Simulation summary

wurtzite gallium nitride in P63mc, hexagonal, (S_{N}–Fe_{Ga}) defect complex, charge 0, Cs symmetry, local vibrational mode: the 3rd highest of 3, in a phonon gap by PBEsol at r2SCAN's lattice (remark: its lab check passed, but had no case like this) → mode frequency (harmonic) 388 cm⁻¹
the gas-phase ligand exchange NbH3F2 + BH3 → NbH4F + BH2F by collision-limit rate theory on PW6B95-D3(BJ)//ωB97X-D3(BJ) (remark: not checked against measurements; no saddle was found, and the real rate may be far lower; one step's saddle wasn't found in DFT; the pair may be trapped as a complex) → log10 rate constant (upper bound, cm3 molecule-1 s-1, 100 °C, high-P limit) -18.8, log10 rate constant (upper bound, cm3 molecule-1 s-1, 200 °C, high-P limit) -16.5, log10 rate constant (upper bound, cm3 molecule-1 s-1, 300 °C, high-P limit) -15.0, log10 rate constant (upper bound, cm3 molecule-1 s-1, 400 °C, high-P limit) -13.9
α-quartz GeO2 in P3121, Ti migration by the interstitial mechanism, path: the lowest for long-range travel, charge +2 by r²SCAN (remark: not checked against measurements) → migration energy barrier 2.30 eV, ΔV_m (> 0 if the migration barrier rises under compression) -13.6 Å^3, strain derivative of the migration barrier for biaxial strain in the (001) plane (tensile positive) 75 meV/%, smallest signed change in migration barrier per unit tensile strain over all orientations, uniaxial stress along [100] 7 meV/%, maximum strain derivative of the migration barrier over orientations, uniaxial stress along [100] (tensile strain positive) 39 meV/%
amorphous In-Ga-Zn oxide (In:Ga:Zn = 2:3:1), O atom (of those within 4 Å) whose 1s level changes most at an O vacancy holding two H (charge 0) by HSE06 on r2SCAN geometries (remark: such values missed their lab check; a learned potential made the glass; some sites include a lasting rearrangement of the glass) → mean absolute nuclear quadrupole coupling constant C_Q of oxygen-17 across 8 sites 4.19 MHz, ¹⁷O C_Q magnitude (min of 8 sites) 1.94 MHz, highest absolute value of C_Q(¹⁷O) across 8 sites 5.93 MHz, 1σ dispersion in the magnitude of C_Q (e²qQ/h) for ¹⁷O over 8 sites 1.46 MHz
wurtzite aluminum nitride, Sn_{Al} center, charge 0, spin 1/2, about Cs symmetry, nucleus: Al with 4 N at 1.89 to 1.90 Å, 5.22 Å from the atom with the most spin by HSE (remark: this charge is never the stable one) → ²⁷Al nuclear quadrupole coupling constant (NQCC) 1.82 MHz, asymmetry of the EFG tensor 0.15, N↑ − N↓ in the atom's Voronoi cell 0.003 electrons, net s-electron spin within the atom's projector augmented-wave sphere 0.001 electrons, p-orbital spin population in the atom's PAW sphere 0.001 electrons
gaseous Pd(allyl)(OH), name: (allyl)(hydroxo)palladium by G0W0@ωB97X-D3(BJ)//ωB97X-D3(BJ) (remark: not checked against measurements) → ionization energy of occupied level 7, counted from the highest, degenerate levels grouped 11.7 eV, ionization energy of occupied level 8, counted from the highest, degenerate levels grouped 12.5 eV, ionization energy of occupied level 9, counted from the highest, degenerate levels grouped 14.3 eV, ionization energy of occupied level 10, counted from the highest, degenerate levels grouped 14.4 eV, ionization energy of occupied level 11, counted from the highest, degenerate levels grouped 15.0 eV, ionization energy of occupied level 12, counted from the highest, degenerate levels grouped 15.8 eV
first-formed intermediate in the aqueous reaction of HF2⁻ with the SiGe model cluster Si(GeH3)(OH)F-GeH3 that breaks the silicon–germanium bond, 3 further explicit waters, etchant at 1 mol/L, associative path; at this point: adduct by B3LYP-D4/C-PCM → Si–Ge_LG distance (LG: leaving group) 2.403 angstrom
homogeneous gas-phase protolytic reaction between Ir(NH2)F5 and NH3 producing Ir(NH2)2F4 and HF by ωB97M-V on a saddle from the learned potential OrbMol-v2 (remark: not checked against measurements; DFT didn't confirm this saddle; strong spin-orbit coupling is left out) → transition-state electronic energy relative to the separated reactants (quartet path, step 1 of 2) 69.9 kJ/mol, transition-state electronic energy relative to the separated reactants (quartet path, step 2 of 2) -20.8 kJ/mol
SiI2CH3* → SiICH3* + I* on the Si/Ti-terminated C54-TiSi2(131) surface (lattice parameters a < b < c) by optB88-vdW//rev-vdW-DF2 (remark: the same calculation in rev-vdW-DF2 missed its lab check) → forward activation barrier from the adsorbed reactant 0.01 eV
rhombohedral lanthanum aluminate in R-3c, rhombohedral, Co_{i} center, ground-state configuration along the migration path by HSE (remark: rough, as the host's stress is far from linear; a rival form or path lies close; the supercell may bias an open shell's anisotropy; depends on the cell's size; not checked against measurements) → lowest principal value of the force dipole tensor at defect charge q = 0 (positive when it dilates the crystal) 9.6 eV, intermediate eigenvalue of the elastic dipole tensor in charge state 0 (positive for lattice expansion) 15.5 eV, largest eigenvalue of the defect force-dipole tensor at charge 0 (positive when the defect expands the lattice) 22.3 eV
an extra Zn atom in amorphous SrTiO3, charge 0, mean over cells' lowest sites by r²SCAN (remark: a learned potential made the glass) → QTAIM charge of Zn 0.14 e, net spin moment 0.0 μ_B
bare (0001) face of beta-Si3N4, N atom (bonded to 2 C and Ti) of intact adsorbed Ti(NMe2)4, coverage = 0.67/nm2 by HSE06 ΔSCF on r2SCAN+rVV10 geometries (remark: not checked against measurements; the surface is metastable, as it has a lower form; at best metastable, as a reacted form is lower; less sure, as electrons probably drifted into a level that the hole pulls down) → N 1s binding energy shift relative to N bonded to 2 C and Ti in gas-phase TDMAT 2.17 eV
amorphous In2O3, O atom (bonded to 3 In; 3.18 Å from the defect) at an O vacancy with one H 3.3 Å away (charge -1; as H on metal; the missing O was bonded to 3 In; the metals nearest to the vacant site are In at 1.4 Å, In at 1.9 Å, In at 2.3 Å, In at 3.1 Å and In at 3.8 Å) by r²SCAN (remark: such values missed their lab check; a learned potential made the glass; metals trap two of the electrons, and in HSE06 such forms are almost never as stable as charge +1) → C_Q (e²qQ/h) of ¹⁷O 4.50 MHz, asymmetry η_Q of the quadrupole coupling tensor 0.46
hexagonal Ta5N6 in P63/mcm, hexagonal by PBEsol on rescaled r2SCAN geometries → E_f -1.30 eV/atom
W(NtBu)2(NMe2)2 adsorbed on W(110), with half a layer of O in threefold hollows (2×1), not dissociated, surface concentration 0.59E14 cm-2 by r2SCAN+rVV10 → q_ads (Bader, net) 0.27 e, adsorbate-induced work function change -1.26 eV
one Pb atom on free-standing monolayer 1H-MoTe2 with one Mo vacancy by HSE06+rVV10 on r2SCAN+rVV10 geometries (remark: not checked against measurements; a trap on the path costs more to leave; leaving the opening costs more) → penetration barrier through the sheet from the landing site 0.63 eV
monoclinic HfO2 in P21/c, In on Hf's site next to Zr on Hf's site, charge +1, spin 1, about C1 symmetry, nucleus: O with 1 Zr at 2.15 Å, 1 In at 2.20 Å and 1 Hf at 2.28 Å, with the most spin by DD-PBE0 on HSE06 geometries → ¹⁷O Fermi contact term -21.9 MHz, ¹⁷O anisotropic hfi parameter (A∥ − a)/2 -60.0 MHz, eQV_zz/h at the ¹⁷O nucleus -13.6 MHz, N↑ − N↓ in the atom's Voronoi cell 0.824 electrons
low-density a-InGaZnO4 model with ρ = 5.24 g·cm⁻³, O atom (of a hydroxyl; neighbours Zn at 1.91 Å (which has 3 O), Zn at 1.95 Å (4 O); H at 0.968 Å; 0.97 Å from the defect) at interstitial H (charge +1; as a hydroxyl; nearest metals Zn at 2.5 Å, Zn at 2.6 Å, Ga at 3.3 Å, Zn at 3.4 Å and In at 3.4 Å), broadening width 1 eV, energies corrected to reproduce the experimental peak in ZnO by r2SCAN with a full core hole (remark: such values missed their lab check; a learned potential made the glass; includes a lasting rearrangement of the glass) → rising-edge energy at 0.25 Mb in the O K-edge absorption spectrum 533.33 eV, normalized first moment of the O K-edge XAS spectrum over 528–548 eV 539.28 eV, photon energy of the 1st of 2 absorption maxima at the oxygen K edge 536.3 eV, absorption peak position E_peak at the O K edge (peak 2 of 2) 540.9 eV
the reaction SiCl* + H* → HCl* + Si* on Si/Ti-terminated Ti5Si3(0001) by harmonic transition-state theory on rev-vdW-DF2 (remark: this method missed its lab check on barriers; the program warned about an electronic state; only an estimate, as no saddle converged) → log10 of the forward rate constant in s⁻¹ at 200 °C, per site at unit coverages -11.2, log10 of the forward rate constant in s⁻¹ at 300 °C, per site at unit coverages -7.0, log10 of the forward rate constant in s⁻¹ at 400 °C, per site at unit coverages -4.0, log10 k_b (s⁻¹ per site, unit coverages) at 300 °C 11.8
reaction Pt(acac)2(g) + 16 N2O(g) → Pt(s) + 10 CO2(g) + 7 H2(g) + 16 N2(g), acac: acetylacetonate by rev-vdW-DF2 (remark: this method missed its lab check, putting depositions too far uphill) → electronic energy change of the reaction, ΔE -35.65 eV, free energy change of the reaction at 200 °C, 1 bar of each gas -48.22 eV, free energy change of the reaction at 300 °C, 1 bar of each gas -50.40 eV, free energy change of the reaction at 400 °C, 1 bar of each gas -52.63 eV
amorphous In-Zn oxide (In:Zn = 1:1), O atom (bonded to 2 In and 2 Zn; 3.37 Å from the defect) at interstitial H (charge -1; as a hydroxyl; nearest metals Zn at 2.4 Å, Zn at 2.5 Å, Zn at 2.6 Å, Zn at 2.8 Å and In at 3.3 Å) by HSE06 on r2SCAN geometries (remark: such values missed their lab check; a learned potential made the glass; it may ionize in a larger cell; metals trap two of the electrons, and in HSE06 such forms are almost never as stable as charge +1) → C_Q (e²qQ/h) of ¹⁷O -1.03 MHz
hydroxylated α-cristobalite SiO2(101) (4.9 OH/nm², single silanols), etch step (*NH)Si(CH3)3 + HF(g) → *NH2 + SiF(CH3)3(g) (HF breaking the last Si-N back bond), computational cell spanning 1.63 nm² in the surface plane by RPBE//r2SCAN+rVV10 (remark: r2SCAN+rVV10 missed its lab check on barriers; a higher saddle may lie on the way; the saddle covers only a later part of the step; the saddle covers only part of the step) → reverse barrier from the adsorbed products 1.19 eV
reaction Zr(N(CH3)2)3(Cp)* → Zr(cyclo[CCHCHCHCH])(N(CH3)2)3* + H* on Al-terminated D023-ZrAl3(110) by harmonic transition-state theory on rev-vdW-DF2 (remark: this method missed its lab check on barriers) → log10 k_fwd (s⁻¹) at 200 °C 3.8, log10 k_fwd (s⁻¹) at 300 °C 5.5, log10 k_fwd (s⁻¹) at 400 °C 6.7, log10 k_b (s⁻¹ per site, unit coverages) at 300 °C -0.5, log10 γ at 300 °C, γ = reaction probability per gas-surface collision -2.3
amorphous In-Ga-Zn-O (In:Ga:Zn = 2:1:2), O atom (bonded to 3 In and 1 Zn; to 2 In and 1 Zn without the defect; 2.72 Å from the defect) at an O vacancy (charge +2; the missing O was bonded to 3 In; nearest metals In at 2.3 Å, In at 2.4 Å, In at 2.5 Å, Zn at 3.2 Å and In at 3.4 Å) by r²SCAN (remark: such values missed their lab check; a learned potential made the glass; includes a lasting rearrangement of the glass) → C_Q (e²qQ/h) of ¹⁷O 3.06 MHz, asymmetry η_Q of the quadrupole coupling tensor 0.57
one N2 molecule on unsupported graphene containing a single-hexagon pore of six vacant sites by HSE06-D3(BJ) on r2SCAN+rVV10 geometries (remark: r2SCAN+rVV10 missed its lab check on the few such cases measured; one such state, which may not be the lowest) → energy relative to the free gas when chemisorbed -3.52 eV
hexagonal molybdenum disulfide in P63/mmc, hexagonal, 2H, (0001)[1-100] shear, all other stress components relaxed by optB88-vdW → Cauchy shear stress at 5.7% shear strain 0.47 GPa, Cauchy shear stress at 6.1% shear strain 0.45 GPa, Cauchy shear stress at 7% shear strain 0.34 GPa
4H-SiC (P63mc) with Pb on 6.25% of the C sites (3.0×10²¹ cm⁻³), periodic array of neutral dopants, site beside 4 Si (hexagonal), at the undoped r2SCAN lattice, site symmetry 3m, no spin-orbit coupling by LAK on r2SCAN geometries (remark: not checked against measurements; the structure may be peculiar to so small a cell; another form is close in energy, and other methods may prefer it; the doped cell is a semimetal) → calculated centroid of the lowest in-gap impurity band above the VBM 0.08 eV, calculated bottom of the lowest impurity band in the gap, above the valence band edge -0.38 eV, calculated upper edge of the lowest in-gap impurity band above the VBM 0.44 eV, lowest in-gap IB filling 100 %, fraction on Pb of the lowest impurity band in the gap 15 %, weight on Pb neighbor sites of the lowest-lying impurity band in the gap 26 %
amorphous In-Ga-Zn oxide (In:Ga:Zn = 3:2:1), O atom (bonded to 2 In and 1 Ga at 1.85 to 2.23 Å), defect-free, quenched sample 3 by r2SCAN with semicore states (remark: such values missed their lab check; a learned potential made the glass) → C_Q (e²qQ/h) of ¹⁷O 4.89 MHz
zinc-blende gallium arsenide, W_{i} center, charge +2, spin 1, about C3v symmetry, nucleus: Ga with 4 As at 2.44 to 2.50 Å, 4.69 Å from the atom with the most spin, mean of 3 alike by HSE → N↑ − N↓ in the atom's Voronoi cell -0.001 electrons, net s-electron spin within the atom's projector augmented-wave sphere -0.001 electrons, p-orbital spin population in the atom's PAW sphere -0.004 electrons, d-orbital spin population in the atom's PAW sphere 0.002 electrons
gas-phase ion-pair formation e⁻ + Ge(vinyl)3 → Ge(vinyl)2⁺ + C2H3⁻ + e⁻ by CCSD(T)//ωB97X-D3(BJ) (remark: not checked against measurements) → thermochemical threshold at 0 K 9.62 eV
elementary step N2O* → N2* + O* on Cl-covered Mo(110) with 8.9 preadsorbed Cl atoms per nm², 1.12 nm² of surface per periodic cell by harmonic transition-state theory on RPBE//rev-vdW-DF2 (remark: the barrier may be far too high, as the path may not begin at the reactant's lowest pose; the layer rearranges into a higher form than its reference, and a lower one may exist) → log10 of the reactive sticking coefficient at 300 °C, neglecting site blocking by the layer -12.2
wurtzite ZnS with 41.7% Cd on the cation sublattice, fully relaxed, single Zn28Cd20S48 SQS, single domain by GGA-PBEsol (remark: not checked against measurements) → elastic constant C11 105 GPa, elastic constant C12 55 GPa, elastic constant C13 46 GPa, elastic constant C33 122 GPa, elastic constant C44 22 GPa